DFT results

[r²SCAN] Cu₄AlGaO₇ [P6₃/mmc]: D_calc = 5.519 g/cc, mean nearest-neighbour distance = 1.926 Å, lattice parameter a = 3.097 Å, lattice parameter c = 33.52 Å, ⟨dNN⟩ (Cu site, 4-fold coordination) = 1.947 Å
[r²SCAN] Pd2Ge [P63/mmc]: D_calc = 10.56 g/cc, mean nearest-neighbour distance = 2.590 Å, lattice parameter a = 4.283 Å, lattice parameter c = 5.650 Å, ⟨dNN⟩ (Ge site, 11-fold coordination) = 2.741 Å [experiment: Pd2Ge (Fe2P type, P-62m): density = 10.69 g/cm³ (X-ray density)]
[r²SCAN] In6P3BiSb2 [P3m1]: D_calc = 5.552 g/cc, mean nearest-neighbour distance = 2.639 Å, lattice parameter a = 4.419 Å, lattice parameter c = 21.83 Å, ⟨dNN⟩ (Bi site, 4-fold coordination) = 2.851 Å
[r²SCAN] Hf₃TiRh₄As₄ [Pm]: D_calc = 11.28 g/cc, mean nearest-neighbour distance = 2.547 Å, lattice parameter a = 6.527 Å, cell length b = 3.879 Å, lattice parameter c = 7.530 Å, conventional unit cell angle β = 90.20 degrees
[PBEsol] α-ThSi2-type LaSi₂ [I4₁/amd]: D_calc = 5.145 g/cc, mean nearest-neighbour distance = 2.621 Å, lattice parameter a = 4.238 Å, lattice parameter c = 14.02 Å, ⟨dNN⟩ (La site, 12-fold coordination) = 3.196 Å [experiment: density = 5 g/cm³ (tetragonal, ThSi2 type), a = 4.28 Å (ThSi2 type)]
[HSE06] Ag₂ZnSiSSe₃ [Cc]: D_calc = 5.102 g/cc, mean nearest-neighbour distance = 2.330 Å, lattice parameter a = 10.81 Å, cell length b = 8.377 Å, lattice parameter c = 8.310 Å, conventional unit cell angle β = 90.71 degrees
[HSE06+D3] C₂₆H₈Br₂F₁₄N₂O₄ [P1̄], at 2 gigapascals: D_calc = 2.389 g/cc, mean nearest-neighbour distance = 1.285 Å, minimum distance from Br to its nearest neighbors = 1.876 Å, maximum first-shell Br–neighbour separation r_max = 1.876 Å
[r²SCAN] Hf5S4 [I4/m]: D_calc = 9.630 g/cc, mean nearest-neighbour distance = 2.637 Å, lattice parameter a = 10.15 Å, lattice parameter c = 3.413 Å, ⟨dNN⟩ (S site, 6-fold coordination) = 2.656 Å
[HSE06+D3] LuInCl₂Br₄ [C2]: D_calc = 4.318 g/cc, mean nearest-neighbour distance = 2.625 Å, lattice parameter a = 6.889 Å, cell length b = 11.63 Å, lattice parameter c = 6.887 Å, conventional unit cell angle β = 108.5 degrees
[r²SCAN] PbCdF₄ [P4/mmm]: D_calc = 7.274 g/cc, mean nearest-neighbour distance = 2.403 Å, lattice parameter a = 3.960 Å, lattice parameter c = 5.759 Å, ⟨dNN⟩ (Cd site, 4-fold coordination) = 2.380 Å
[r²SCAN] MgAu2GeSe4 [I-42m]: D_calc = 6.567 g/cc, mean nearest-neighbour distance = 2.479 Å, lattice parameter a = 5.876 Å, lattice parameter c = 11.82 Å, ⟨dNN⟩ (Au site, 4-fold coordination) = 2.593 Å
[r²SCAN] Pb₃SnSe₄ [I4̄2m]: D_calc = 6.842 g/cc, mean nearest-neighbour distance = 2.879 Å, lattice parameter a = 7.707 Å, lattice parameter c = 8.631 Å, ⟨dNN⟩ (Pb site, 4-fold coordination) = 2.971 Å